Simulation summary

Calculations on Ga4SbN3 (P-43m) with rSCAN (remark: doubtful: it includes the strain energy of another functional's geometry) yield a ΔH_mix relative to GaSb (F-43m) and GaN (F-43m) of 562.7 meV/atom.
With rSCAN, we obtain for Ga4Sb3N (P-43m) (remark: doubtful: it includes the strain energy of another functional's geometry) a ΔH_mix relative to GaSb (F-43m) and GaN (F-43m) of 337.2 meV/atom.